DFT results

Formula & System & Functional & Remark & Result \\
\hline
bare GaAs (001) slab with a c(4×4)β surface reconstruction & reaction AsH2C(CH3)3(g) → AsHC(CH3)3* + H* (dissociative adsorption) at the two atoms of one dimer (bare As and bare As), central dimer of the block, 1.28 nm² surface cell & r2SCAN+rVV10 & other bonds change too & As-As bond length of the newly formed bond in the product 2.47 Å; interatomic distance of the newly created H-As bond in the reaction product 1.56 Å \\
otherwise uncovered (110) surface of InAs & reaction AsH2* + H* → AsH* + H2(g) (elimination from an adsorbed fragment; the group's H leaves with the other site's H, and its As atom bonds to that site) at two bonded surface atoms (In-AsH2 and As-H), surface cell area 1.57 nm² & r2SCAN+rVV10 & the surface rearranged as it relaxed & As-As bond length of the newly formed bond in the product 2.50 Å \\